Relaxed structures from a DFT study of interstitial C near the interface of nitrided SiO2 on the polar faces of 4H-SiC

They can include metastable forms and reference structures, such as a clean host or a free molecule. Learned potentials proposed many of the starting structures, and made any amorphous part.

A periodic cell (C84H3N13O62Si122, charge -1, net moment 1 μB), relaxed in HSE06:
284
Lattice="11.0972 0 0 -0.4268 11.089 0 -0.4669 -0.38 26.8402" pbc="T T T"
C 7.997 0.718 0.585
C 2.028 2.07 0.728
C 3.287 7.306 0.659
C 0.201 7.95 0.675
C 10.131 2.934 0.842
C 6.362 6.483 0.799
C 1.22 5.068 0.885
N 8.355 8.808 0.925
N 10.543 10.981 0.932
N 5 1.433 0.967
N 7.108 3.61 0.992
N 4.193 4.309 0.99
N 9.26 5.833 1.032
N 5.406 9.738 1.037
N 2.452 10.28 0.98
Si 5.067 7.943 1.109
Si 9.731 1.142 1.348
Si 2.006 8.564 1.318
Si 10.033 9.293 1.308
Si 7.098 10.057 1.317
Si 1.577 0.337 1.392
Si 6.683 1.922 1.378
Si 3.756 2.628 1.385
Si 0.769 3.345 1.442
Si 5.857 4.798 1.426
Si 2.955 5.555 1.422
Si 8.03 7.078 1.405
Si 4.132 10.829 1.438
Si 8.78 4.148 1.453
Si -0.154 6.261 1.48
C 9.684 1.15 3.247
C 4.986 7.829 3.183
C 1.992 8.519 3.228
C 10.127 9.255 3.225
C 7.143 10.059 3.236
C 1.573 0.404 3.279
C 6.709 1.879 3.269
C 3.704 2.623 3.283
C 0.748 3.355 3.311
C 8.832 4.105 3.32
C 5.856 4.853 3.304
C 2.885 5.597 3.297
C -0.118 6.308 3.333
C 7.978 7.076 3.29
C 4.119 10.785 3.313
Si 6.272 0.163 3.903
Si 3.274 0.907 3.925
Si 0.298 1.628 3.902
Si 8.405 2.372 3.905
Si 5.423 3.122 3.904
Si 2.455 3.866 3.919
Si 10.548 4.582 3.93
Si 7.552 5.353 3.923
Si 4.592 6.121 3.881
Si 1.595 6.814 3.907
Si 9.684 7.556 3.909
Si 6.679 8.318 3.853
Si 3.717 9.028 3.861
Si 0.724 9.754 3.877
Si 8.843 10.502 3.872
C 6.274 0.16 5.803
C 3.281 0.903 5.814
C 0.298 1.629 5.794
C 8.41 2.37 5.799
C 5.429 3.116 5.798
C 2.445 3.861 5.806
C 10.548 4.589 5.811
C 7.556 5.344 5.809
C 4.58 6.088 5.788
C 1.587 6.814 5.803
C 9.687 7.556 5.8
C 6.694 8.302 5.777
C 3.705 9.028 5.783
C 0.727 9.755 5.781
C 8.841 10.498 5.776
Si 1.577 0.39 6.404
Si 9.689 1.129 6.399
Si 6.703 1.881 6.419
Si 3.725 2.627 6.415
Si 0.736 3.358 6.41
Si 8.83 4.105 6.405
Si 5.848 4.849 6.413
Si 2.88 5.589 6.407
Si -0.128 6.325 6.407
Si 7.975 7.071 6.413
Si 4.992 7.806 6.409
Si 2.009 8.534 6.42
Si 10.119 9.275 6.413
Si 7.128 10.014 6.407
Si 4.135 10.749 6.414
C 1.58 0.38 8.286
C 9.688 1.121 8.28
C 6.704 1.881 8.312
C 3.732 2.624 8.296
C 0.735 3.355 8.295
C 8.826 4.107 8.281
C 5.846 4.841 8.309
C 2.878 5.582 8.293
C -0.134 6.326 8.288
C 7.98 7.062 8.313
C 4.991 7.795 8.31
C 2.003 8.528 8.324
C 10.119 9.276 8.311
C 7.126 10.011 8.306
C 4.136 10.745 8.316
Si -0.119 -0.09 8.934
Si 7.984 0.645 8.93
Si 4.995 1.384 8.935
Si 2.033 2.095 8.883
Si 10.09 2.855 8.862
Si 7.128 3.612 8.931
Si 4.143 4.347 8.943
Si 1.164 5.115 8.884
Si 9.267 5.822 8.927
Si 6.27 6.565 8.938
Si 0.291 8.037 8.948
Si 8.411 8.788 8.935
Si 5.418 9.511 8.941
Si 3.288 7.297 8.951
Si 2.427 10.251 8.951
C 2.043 2.08 10.745
C 10.082 2.849 10.713
C 1.164 5.122 10.748
C -0.112 -0.085 10.84
C 7.986 0.647 10.828
C 4.99 1.379 10.832
C 7.136 3.612 10.828
C 9.271 5.814 10.832
C 6.274 6.559 10.837
C 8.414 8.792 10.831
C 5.412 9.496 10.844
C 4.146 4.344 10.854
C 3.278 7.284 10.861
C 0.278 8.03 10.859
C 2.42 10.242 10.864
Si 0.73 3.348 11.135
Si 9.706 1.157 11.431
Si 6.698 1.886 11.432
Si 8.864 4.076 11.432
Si 7.989 7.061 11.43
Si 7.118 10.012 11.445
Si 1.587 0.407 11.496
Si 3.702 2.614 11.452
Si 5.864 4.836 11.472
Si 2.843 5.554 11.484
Si -0.122 6.289 11.484
Si 4.984 7.764 11.488
Si 1.983 8.507 11.482
Si 10.116 9.292 11.471
Si 4.138 10.737 11.453
C 0.731 3.339 12.86
C 9.725 1.181 13.331
C 6.683 1.893 13.301
C 7.998 7.069 13.296
C 7.11 10.018 13.331
C 4.135 10.719 13.342
C 3.685 2.623 13.361
C 8.901 4.057 13.354
C 5.905 4.84 13.388
C 2.822 5.511 13.422
C -0.131 6.261 13.439
C 4.966 7.729 13.413
C 1.964 8.493 13.369
C 10.111 9.321 13.382
C 1.587 0.425 13.485
Si 6.255 0.168 13.929
Si 0.357 1.85 13.883
Si 8.404 2.364 13.922
Si 2.208 3.745 13.874
Si -0.375 4.391 13.889
Si 7.664 5.341 13.916
Si 3.68 8.99 13.924
Si 8.802 10.562 13.935
Si 3.331 0.897 13.986
Si 5.42 3.134 13.977
Si 9.675 7.592 13.955
Si 6.698 8.274 13.961
Si 4.549 5.966 14.05
Si 1.563 6.739 14.078
Si 0.716 9.751 14.065
C 0.734 3.308 15.173
H 6.714 8.273 15.441
O 7.96 5.464 15.529
O 3.48 8.945 15.546
O 3.636 0.972 15.607
O 8.385 2.187 15.562
O 8.553 10.739 15.571
N 6.302 0.41 15.671
N 5.375 3.1 15.737
O 4.543 5.666 15.689
N 9.505 7.786 15.67
N 0.734 9.431 15.811
N 1.629 6.798 15.857
Si 7.92 0.749 16.183
Si 5.055 1.46 16.263
H 0.719 3.279 16.261
Si 2.127 8.439 16.283
Si 8.99 6.328 16.427
Si 5.007 4.483 16.724
O 10.36 5.45 16.691
Si -0.616 8.78 16.7
Si 0.612 6.257 17.176
O 6.118 5.159 17.702
O 8.216 6.763 17.746
O 0.031 7.681 17.717
O 7.918 0.834 17.763
O 3.915 3.903 17.817
O 2.58 8.428 17.81
O 9.798 9.694 17.844
O 4.89 1.485 17.872
Si 6.879 6.321 18.526
O 1.159 5.645 18.598
Si 3.987 2.549 18.721
O 5.959 7.641 18.706
O 0.26 0.655 18.87
O 2.504 1.958 18.948
Si 7.62 0.346 19.266
O 6.021 10.31 19.305
Si 10.014 10.455 19.252
Si 2.455 8.835 19.353
O 2.05 10.399 19.379
Si 1.714 0.724 19.588
Si 5.529 8.812 19.743
O 8.557 10.783 19.791
O 7.453 5.752 19.914
Si 0.683 6.341 20.033
O 3.938 8.757 19.973
O 7.427 1.695 20.123
O 10.145 6.146 20.101
O 1.421 7.809 20.075
O 4.65 2.722 20.165
O -0.369 9.817 20.599
Si 8.806 5.478 20.763
O 8.901 3.851 20.922
O 6.211 8.434 21.142
O 1.435 0.857 21.188
Si 7.887 2.654 21.358
O 1.18 5.643 21.41
Si 5.094 2.533 21.702
O 6.499 3.321 21.877
Si 0.231 10.676 21.872
O 5.462 1.016 22.149
O 8.586 6.169 22.192
O 7.666 10.281 22.227
O 8.588 1.749 22.506
Si 6.589 9.125 22.536
O 3.855 2.994 22.609
O 10.538 0.057 22.798
O 1.289 9.925 22.836
Si 8.971 0.264 23.04
Si 1.235 5.815 23.024
O 5.312 9.78 23.261
Si 5.296 0.208 23.546
Si 7.725 6.506 23.502
O 1.909 7.173 23.524
O 7.195 8.015 23.488
O 2.036 4.551 23.592
O 6.519 5.449 23.639
O -0.212 5.87 23.724
O 3.735 0.254 23.865
Si 3.217 3.55 23.983
O 4.292 6.775 23.955
Si 2.111 10.32 24.19
O 8.628 -0.028 24.608
Si 5.251 5.643 24.625
Si 3.011 7.46 24.689
O 6.157 0.823 24.787
O 4.45 4.24 24.753
O 8.624 6.486 24.825
O 2.823 9.056 24.882
O 2.536 2.474 24.967
Si 10.099 5.972 25.13
O 1.557 0.046 25.188
O -0.096 2.061 25.242
O 8.263 2.325 25.377
Si 7.603 0.828 25.549
O 9.948 4.408 25.547
Si 1.399 1.585 25.692
Si 9.722 2.85 25.868
O 2.596 6.702 26.082
O -0.306 7.093 26.123
C 5.646 6.41 26.21
O 5.05 7.631 26.223
H 0.792 4.691 26.636

A periodic cell (C84H3N13O62Si122, charge -2), relaxed in HSE06:
284
Lattice="11.0972 0 0 -0.4268 11.089 0 -0.4669 -0.38 26.8402" pbc="T T T"
C 7.975 0.739 0.579
C 2.013 2.073 0.724
C 3.216 7.288 0.682
C 0.181 7.965 0.692
C 10.11 2.949 0.83
C 6.312 6.564 0.753
C 1.188 5.073 0.896
N 8.345 8.841 0.914
N 10.527 10.996 0.933
N 4.985 1.438 0.96
N 7.075 3.651 0.981
N 4.158 4.318 0.986
N 9.227 5.852 1.02
Si 4.998 7.927 1.026
N 5.392 9.716 0.99
N 2.434 10.279 0.989
Si 9.713 1.157 1.338
Si 1.976 8.564 1.335
Si 10.016 9.307 1.303
Si 7.076 10.062 1.3
Si 1.563 0.343 1.388
Si 6.662 1.954 1.363
Si 3.739 2.637 1.375
Si 0.748 3.349 1.434
Si 8.752 4.171 1.435
Si 5.812 4.864 1.396
Si 2.922 5.557 1.434
Si 7.987 7.112 1.367
Si 4.122 10.821 1.415
Si -0.187 6.273 1.477
C 9.666 1.16 3.242
C 4.962 7.833 3.18
C 1.972 8.528 3.243
C 10.11 9.266 3.227
C 7.121 10.068 3.225
C 1.558 0.41 3.28
C 6.693 1.893 3.259
C 3.69 2.63 3.279
C 0.73 3.359 3.31
C 8.814 4.117 3.31
C 5.839 4.868 3.295
C 2.864 5.598 3.31
C -0.14 6.316 3.334
C 7.964 7.09 3.279
C 4.109 10.787 3.299
Si 6.655 8.321 3.831
Si 6.257 0.174 3.888
Si 3.265 0.911 3.912
Si 0.281 1.634 3.896
Si 8.388 2.385 3.893
Si 5.41 3.139 3.89
Si 2.438 3.87 3.916
Si 10.529 4.59 3.921
Si 7.534 5.369 3.906
Si 4.575 6.132 3.87
Si 1.576 6.819 3.906
Si 9.662 7.564 3.901
Si 3.705 9.03 3.853
Si 0.707 9.762 3.877
Si 8.823 10.51 3.86
C 6.262 0.167 5.796
C 3.271 0.907 5.809
C 0.285 1.635 5.793
C 8.397 2.378 5.793
C 5.416 3.122 5.792
C 2.432 3.864 5.807
C 10.534 4.595 5.809
C 7.543 5.352 5.802
C 4.567 6.093 5.788
C 1.573 6.819 5.806
C 9.675 7.564 5.8
C 6.681 8.309 5.77
C 3.692 9.035 5.784
C 0.713 9.763 5.784
C 8.826 10.506 5.771
Si 1.566 0.396 6.397
Si 9.675 1.135 6.391
Si 6.69 1.888 6.409
Si 3.714 2.632 6.407
Si 0.722 3.364 6.404
Si 8.816 4.113 6.396
Si 5.835 4.856 6.404
Si 2.868 5.594 6.402
Si -0.141 6.332 6.401
Si 7.962 7.079 6.403
Si 4.981 7.812 6.4
Si 1.997 8.541 6.415
Si 10.105 9.281 6.408
Si 7.114 10.02 6.396
Si 4.124 10.755 6.406
C 1.571 0.387 8.284
C 9.678 1.127 8.276
C 6.694 1.887 8.307
C 3.722 2.63 8.294
C 0.725 3.361 8.294
C 8.815 4.113 8.278
C 5.837 4.846 8.307
C 2.868 5.587 8.293
C -0.144 6.331 8.288
C 7.97 7.067 8.311
C 4.982 7.8 8.308
C 1.994 8.533 8.324
C 10.108 9.282 8.31
C 7.116 10.017 8.302
C 4.128 10.751 8.314
Si -0.129 -0.084 8.928
Si 7.974 0.651 8.923
Si 4.986 1.389 8.929
Si 2.025 2.101 8.878
Si 10.081 2.861 8.857
Si 7.119 3.618 8.924
Si 4.135 4.353 8.938
Si 1.155 5.12 8.881
Si 9.257 5.828 8.923
Si 6.262 6.57 8.933
Si 3.279 7.302 8.946
Si 0.282 8.043 8.944
Si 8.401 8.793 8.93
Si 5.409 9.515 8.934
Si 2.419 10.256 8.946
C 2.038 2.085 10.743
C 10.077 2.853 10.71
C 1.159 5.127 10.748
C -0.118 -0.08 10.837
C 7.98 0.651 10.825
C 4.984 1.384 10.829
C 7.13 3.616 10.825
C 9.265 5.818 10.832
C 6.269 6.563 10.837
C 8.408 8.796 10.83
C 5.406 9.5 10.841
C 4.141 4.349 10.854
C 3.272 7.288 10.861
C 0.271 8.034 10.859
C 2.414 10.245 10.863
Si 0.725 3.353 11.131
Si 9.7 1.161 11.425
Si 6.693 1.891 11.427
Si 3.697 2.619 11.449
Si 8.858 4.08 11.428
Si 7.985 7.065 11.429
Si 7.112 10.016 11.44
Si 4.133 10.742 11.448
Si 1.581 0.411 11.491
Si 5.86 4.841 11.471
Si 2.838 5.559 11.484
Si -0.128 6.293 11.483
Si 4.979 7.767 11.485
Si 1.977 8.51 11.48
Si 10.111 9.296 11.468
C 0.729 3.342 12.857
C 9.722 1.183 13.327
C 6.68 1.896 13.299
C 7.997 7.073 13.299
C 7.107 10.021 13.327
C 4.133 10.722 13.338
C 3.683 2.627 13.358
C 8.899 4.059 13.35
C 5.906 4.844 13.391
C 2.821 5.514 13.427
C -0.133 6.264 13.443
C 4.964 7.731 13.412
C 1.962 8.494 13.369
C 10.109 9.324 13.382
C 1.585 0.429 13.482
Si 6.253 0.171 13.926
Si 0.354 1.853 13.878
Si 8.401 2.366 13.919
Si 2.206 3.747 13.872
Si -0.378 4.393 13.887
Si 7.668 5.345 13.92
Si 3.679 8.993 13.92
Si 8.801 10.564 13.931
Si 3.329 0.9 13.98
Si 5.419 3.137 13.977
Si 9.676 7.597 13.96
Si 6.696 8.277 13.959
Si 4.55 5.968 14.055
Si 1.562 6.742 14.088
Si 0.716 9.753 14.064
C 0.728 3.308 15.17
H 6.713 8.278 15.44
O 7.987 5.465 15.529
O 3.484 8.951 15.542
O 3.635 0.974 15.6
O 8.383 2.186 15.559
O 8.553 10.738 15.566
N 6.302 0.41 15.669
N 5.378 3.1 15.736
O 4.556 5.667 15.695
N 9.516 7.792 15.677
N 0.741 9.437 15.809
N 1.635 6.803 15.867
Si 7.922 0.747 16.182
Si 5.053 1.46 16.26
H 0.712 3.28 16.258
Si 2.133 8.445 16.285
Si 9.011 6.331 16.437
Si 5.02 4.482 16.731
O 10.381 5.458 16.716
Si -0.604 8.789 16.709
Si 0.631 6.267 17.21
O 6.141 5.146 17.706
O 8.227 6.768 17.747
O 0.04 7.693 17.726
O 7.936 0.824 17.76
O 3.923 3.901 17.817
O 2.593 8.437 17.808
O 4.88 1.478 17.864
O 9.83 9.717 17.853
Si 6.905 6.304 18.542
O 1.192 5.669 18.631
Si 3.991 2.547 18.726
O 5.97 7.616 18.712
O 0.265 0.67 18.919
O 2.506 1.968 18.972
Si 7.636 0.332 19.264
O 6.036 10.297 19.278
Si 10.034 10.454 19.283
Si 2.471 8.849 19.353
O 2.068 10.414 19.362
Si 1.728 0.728 19.622
Si 5.548 8.803 19.738
O 8.563 10.755 19.797
O 7.506 5.733 19.915
O 3.956 8.764 19.961
O 7.449 1.682 20.114
O 4.683 2.711 20.149
Si 0.735 6.349 20.094
O 1.429 7.841 20.072
O 10.202 6.107 20.153
O -0.349 9.815 20.624
Si 8.843 5.456 20.802
O 8.918 3.824 20.944
O 6.238 8.432 21.126
O 1.479 0.826 21.225
Si 7.896 2.628 21.368
O 1.292 5.727 21.474
Si 5.097 2.51 21.698
O 6.506 3.292 21.869
Si 0.268 10.647 21.916
O 5.475 0.989 22.129
O 8.608 6.15 22.217
O 7.726 10.204 22.261
O 8.588 1.698 22.498
Si 6.609 9.077 22.547
O 3.831 2.952 22.568
O 10.567 0.048 22.823
O 1.307 9.877 22.877
Si 8.994 0.227 23.058
Si 1.394 5.901 23.109
O 5.339 9.765 23.248
Si 5.302 0.187 23.532
O 7.14 7.926 23.48
O 2.113 4.56 23.624
Si 7.738 6.444 23.551
O 6.64 5.284 23.692
O 2.093 7.21 23.653
O 3.742 0.228 23.837
O -0.091 5.932 23.75
O 4.355 6.58 23.914
Si 3.263 3.516 23.983
Si 2.162 10.255 24.231
O 8.639 -0.033 24.627
O 4.564 4.074 24.732
Si 5.344 5.521 24.664
O 6.166 0.816 24.766
O 8.712 6.533 24.809
O 2.533 2.442 24.945
Si 3.287 7.433 24.862
O 2.946 9.06 24.949
Si 10.17 5.997 25.12
O 1.59 0.012 25.205
O -0.099 2.035 25.244
O 8.27 2.334 25.359
Si 7.602 0.84 25.54
O 9.982 4.417 25.514
Si 1.405 1.559 25.679
Si 9.731 2.864 25.85
C 5.699 6.424 26.125
O 2.476 6.681 26.125
O 4.753 7.591 26.07
O -0.298 7.117 26.152
H 0.783 4.704 26.649

A periodic cell (C84H3N13O62Si122, charge -2), relaxed in HSE06:
284
Lattice="11.0972 0 0 -0.4268 11.089 0 -0.4669 -0.38 26.8402" pbc="T T T"
C 7.993 0.715 0.58
C 2.044 2.061 0.742
C 3.309 7.319 0.722
C 0.226 7.939 0.713
C 10.146 2.934 0.838
C 1.23 5.059 0.898
N 5.404 9.582 0.921
N 10.57 10.989 0.937
N 5.019 1.389 0.974
N 7.117 3.612 1.021
N 4.185 4.272 1.01
C 6.177 6.51 0.956
N 8.41 8.885 0.958
N 2.457 10.258 0.978
N 9.311 5.774 1.113
Si 8.005 7.073 1.213
Si 9.741 1.139 1.339
Si 10.059 9.304 1.323
Si 7.115 10.015 1.306
Si 1.589 0.331 1.395
Si 6.701 1.922 1.393
Si 3.767 2.595 1.403
Si 2.962 5.523 1.444
Si 5.025 7.877 1.41
Si 1.998 8.552 1.354
Si 4.15 10.766 1.405
Si 0.778 3.337 1.453
Si 8.796 4.136 1.492
Si 5.841 4.788 1.452
Si -0.148 6.238 1.515
C 9.689 1.134 3.246
C 7.992 7.069 3.245
C 10.146 9.245 3.241
C 7.127 10.043 3.231
C 1.588 0.386 3.286
C 6.713 1.857 3.285
C 3.717 2.592 3.299
C 0.753 3.339 3.323
C 5.852 4.813 3.345
C 2.89 5.573 3.32
C 4.974 7.796 3.301
C 2.002 8.504 3.258
C 4.142 10.739 3.296
C 8.837 4.08 3.352
C -0.099 6.297 3.364
Si 6.277 0.144 3.909
Si 3.294 0.876 3.919
Si 0.303 1.609 3.902
Si 8.408 2.354 3.912
Si 5.432 3.091 3.929
Si 2.463 3.838 3.926
Si 10.549 4.571 3.941
Si 7.561 5.354 3.904
Si 4.59 6.064 3.931
Si 1.603 6.795 3.929
Si 9.674 7.536 3.896
Si 6.72 8.287 3.85
Si 3.706 9.014 3.913
Si 0.729 9.74 3.891
Si 8.842 10.483 3.861
C 6.273 0.136 5.814
C 3.289 0.877 5.817
C 0.301 1.609 5.8
C 8.411 2.346 5.812
C 5.433 3.086 5.822
C 2.449 3.837 5.819
C 10.553 4.569 5.825
C 7.557 5.327 5.812
C 4.581 6.061 5.823
C 1.595 6.796 5.825
C 9.689 7.538 5.804
C 6.699 8.282 5.787
C 3.704 9.015 5.818
C 0.73 9.738 5.796
C 8.838 10.48 5.774
Si 1.581 0.371 6.406
Si 9.689 1.108 6.4
Si 6.706 1.857 6.43
Si 3.729 2.603 6.422
Si 0.738 3.338 6.413
Si 8.83 4.088 6.403
Si 5.857 4.824 6.423
Si 2.88 5.566 6.424
Si -0.127 6.309 6.409
Si 7.979 7.05 6.413
Si 4.999 7.787 6.419
Si 2.008 8.518 6.438
Si 10.117 9.255 6.411
Si 7.129 9.993 6.408
Si 4.14 10.734 6.432
C 1.585 0.368 8.293
C 9.691 1.105 8.287
C 6.708 1.864 8.326
C 3.733 2.607 8.307
C 0.737 3.339 8.304
C 8.828 4.092 8.287
C 5.851 4.823 8.324
C 2.879 5.565 8.31
C -0.132 6.312 8.296
C 7.983 7.047 8.321
C 4.994 7.78 8.323
C 2.005 8.514 8.341
C 10.12 9.262 8.316
C 7.129 9.996 8.314
C 4.141 10.732 8.333
Si -0.116 -0.104 8.934
Si 7.988 0.63 8.936
Si 4.999 1.371 8.945
Si 2.036 2.082 8.89
Si 10.092 2.841 8.864
Si 7.133 3.597 8.937
Si 4.147 4.331 8.95
Si 1.164 5.1 8.889
Si 9.268 5.808 8.928
Si 6.275 6.549 8.943
Si 8.413 8.773 8.937
Si 5.422 9.497 8.948
Si 3.29 7.282 8.957
Si 0.291 8.024 8.952
Si 2.43 10.239 8.958
C 10.085 2.839 10.717
C -0.108 -0.093 10.844
C 7.99 0.635 10.837
C 4.994 1.371 10.842
C 2.046 2.071 10.754
C 7.14 3.601 10.836
C 1.165 5.111 10.754
C 9.273 5.804 10.836
C 6.276 6.549 10.844
C 8.415 8.783 10.836
C 4.149 4.332 10.863
C 3.281 7.273 10.868
C 0.279 8.021 10.864
C 5.415 9.487 10.853
C 2.423 10.232 10.872
Si 0.732 3.338 11.139
Si 9.709 1.148 11.432
Si 6.703 1.877 11.437
Si 8.867 4.067 11.434
Si 7.992 7.051 11.429
Si 7.12 10.002 11.45
Si 1.591 0.399 11.499
Si 3.704 2.604 11.46
Si 5.867 4.826 11.475
Si 2.844 5.544 11.485
Si -0.121 6.279 11.482
Si 4.987 7.754 11.489
Si 1.985 8.498 11.48
Si 10.118 9.284 11.469
Si 4.14 10.73 11.458
C 0.732 3.331 12.865
C 9.727 1.175 13.334
C 6.683 1.887 13.309
C 7.999 7.063 13.296
C 7.109 10.012 13.339
C 3.686 2.617 13.37
C 8.904 4.054 13.355
C 5.905 4.834 13.394
C 2.821 5.504 13.422
C -0.13 6.255 13.438
C 4.968 7.722 13.415
C 1.966 8.489 13.368
C 10.112 9.318 13.38
C 4.137 10.715 13.35
C 1.59 0.422 13.489
Si 6.255 0.164 13.936
Si 0.357 1.843 13.888
Si 8.407 2.361 13.916
Si 2.209 3.74 13.878
Si -0.374 4.386 13.89
Si 7.665 5.336 13.914
Si 9.679 7.588 13.943
Si 3.684 8.985 13.918
Si 8.803 10.558 13.936
Si 3.333 0.891 13.994
Si 5.42 3.129 13.982
Si 4.547 5.961 14.047
Si 6.699 8.266 13.962
Si 1.565 6.737 14.067
Si 0.717 9.749 14.055
C 0.733 3.304 15.178
H 6.715 8.26 15.443
O 7.959 5.463 15.529
O 3.487 8.942 15.543
O 3.636 0.968 15.62
O 8.387 2.194 15.557
O 8.549 10.742 15.572
N 6.3 0.413 15.682
N 5.37 3.101 15.745
O 4.528 5.665 15.688
N 9.511 7.79 15.656
N 1.629 6.804 15.846
N 0.738 9.437 15.802
Si 7.921 0.759 16.178
Si 5.053 1.464 16.277
H 0.717 3.277 16.266
Si 2.127 8.445 16.268
Si 8.987 6.339 16.415
Si 5.003 4.49 16.721
O 10.352 5.458 16.691
Si -0.612 8.785 16.681
Si 0.609 6.267 17.155
O 6.118 5.184 17.677
O 8.205 6.806 17.719
O 0.029 7.69 17.704
O 7.926 0.868 17.756
O 3.93 3.922 17.839
O 2.576 8.45 17.796
O 9.801 9.709 17.816
O 4.893 1.504 17.89
Si 6.871 6.351 18.495
O 1.174 5.665 18.57
Si 3.998 2.571 18.747
O 5.946 7.668 18.685
O 0.256 0.679 18.839
O 2.506 1.991 18.955
Si 10.014 10.475 19.218
Si 7.623 0.368 19.252
Si 2.449 8.87 19.333
O 6.014 10.342 19.267
O 2.047 10.434 19.358
Si 1.703 0.754 19.572
Si 5.521 8.848 19.714
O 8.556 10.787 19.759
O 7.451 5.764 19.867
Si 0.684 6.375 19.99
O 3.93 8.794 19.952
O 7.444 1.714 20.114
O 10.149 6.187 20.053
O 1.414 7.846 20.051
O 4.637 2.746 20.206
O -0.372 9.835 20.56
Si 8.813 5.5 20.706
O 8.943 3.872 20.828
O 6.201 8.489 21.114
O 1.405 0.885 21.166
Si 7.941 2.692 21.322
O 1.204 5.664 21.339
Si 5.168 2.551 21.721
Si 0.206 10.695 21.84
O 6.562 3.365 21.852
O 5.517 1.021 22.134
O 8.562 6.153 22.131
O 7.597 10.415 22.162
O 8.657 1.824 22.481
Si 6.587 9.205 22.496
O 10.513 0.048 22.772
O 4.037 2.981 22.751
O 1.271 9.944 22.793
Si 8.956 0.32 23.018
Si 1.352 5.718 22.95
O 1.94 4.289 23.346
O 5.31 9.808 23.261
O 2.278 6.927 23.439
O 7.293 8.136 23.401
Si 5.305 0.238 23.543
Si 7.802 6.623 23.471
O 6.554 5.641 23.738
O 3.737 0.247 23.841
O 0.001 5.905 23.761
Si 3.228 3.604 23.991
Si 2.061 10.375 24.157
O 4.591 7.25 24.336
O 8.61 0.007 24.575
O 8.934 6.775 24.562
O 4.216 4.653 24.672
Si 3.057 7.519 24.726
O 6.155 0.864 24.785
Si 5.316 5.84 24.786
O 2.623 9.06 24.873
O 1.53 0.152 25.12
O 2.639 2.547 25.061
Si 10.212 6.039 25.101
O -0.038 2.208 25.246
O 8.291 2.346 25.369
O 9.877 4.494 25.499
Si 7.608 0.86 25.554
Si 1.432 1.668 25.709
Si 9.729 2.928 25.872
O 2.741 6.756 26.126
O -0.198 7.095 26.16
O 7.283 6.527 26.316
C 6.038 6.005 26.388
H 0.79 4.688 26.648
